[r²SCAN] Cd2NaP3Zn2 (R-3m, No. 166), calculated at 300 K: frequency ω at which the normalized cumulative κL reaches 50% = 56 cm^-1, frequency ω at which the normalized cumulative κL reaches 90% = 119 cm^-1
[r²SCAN] CuGeP3Si (Cm, No. 8): average Cu vibrational frequency ωav = 160 cm^-1, average Ge vibrational frequency ωav = 193 cm^-1, average Si vibrational frequency ωav = 344 cm^-1, average P vibrational frequency ωav = 317 cm^-1
[r²SCAN] La4Pb3 (I-43d, No. 220): average La vibrational frequency ωav = 87 cm^-1, average Pb vibrational frequency ωav = 72 cm^-1
[r²SCAN] Ba3Ga4O9 (P-1, No. 2): static dielectric constant ε0 = 10.2
[r²SCAN+rVV10] SbSeTe (C2/m, No. 12), calculated at 300 K: lattice thermal conductivity along the a axis within a single 100 nm grain = 0.64 W m-1 K-1, lattice thermal conductivity along the b axis within a single 100 nm grain = 1.6 W m-1 K-1, intragranular κ_lat along the c axis (grain size 100 nm) = 0.57 W m-1 K-1
[r²SCAN+rVV10] Hg3STe2 (Cmc2_1, No. 36): shortest Hg–S bond length = 2.55 Å, shortest Hg–Te bond length = 2.82 Å
[r²SCAN] LiNa3O6TeZn (C2, No. 5), calculated at 300 K: κ_lat (a axis) = 3.7 W m-1 K-1, b-axis lattice thermal conductivity = 3.6 W m-1 K-1, lattice thermal conductivity along [001] = 3.4 W m-1 K-1
[r²SCAN + SOC] Ba4SrTe5 (R-3m), electrons: Seebeck coefficient (1e+18 cm⁻³ doping, 300 K) = -488 uV/K, Seebeck coefficient (1e+19 cm⁻³ doping, 300 K) = -292 uV/K, Seebeck coefficient (1e+20 cm⁻³ doping, 300 K) = -118 uV/K, Seebeck coefficient (1e+21 cm⁻³ doping, 300 K) = -32 uV/K
[HSE06] FLuS (R-3m, No. 166): high-frequency dielectric constant ε∞ = 4.36, refraction index = 2.09, birefringence magnitude = 0.011, below-gap reflectance = 0.124, electronic polarizability αe = 6.92 Å³ per formula unit
[r²SCAN + SOC] CaF6Zn2 (P-31m, No. 162), conduction electrons: Seebeck coefficient (1e+18 cm⁻³ doping, 600 K) = -506 uV/K, Seebeck coefficient (1e+19 cm⁻³ doping, 600 K) = -310 uV/K, Seebeck coefficient (1e+20 cm⁻³ doping, 600 K) = -133 uV/K
[r²SCAN+rVV10] hexagonal Br3La, calculated at 600 K: κL = 0.96 W m-1 K-1, lattice contribution to thermal conductivity in the isotopically pure limit = 0.96 W m-1 K-1, phonon thermal conductivity for a grain size of 100 nm = 0.87 W m-1 K-1, lattice thermal diffusivity (D_lat) = 0.72 mm²/s, constant-volume heat capacity = 1.33 MJ/(m³ K), heat-capacity-weighted anharmonic linewidth (% of frequency) = 5.0
[HSE06 + SOC] AgBiSr2 (Fm-3m, No. 225): intrinsic carrier concentration at 300 K = 5e+18 cm^-3, intrinsic carrier concentration at 600 K = 2.6e+19 cm^-3, intrinsic carrier concentration at 900 K = 6.9e+19 cm^-3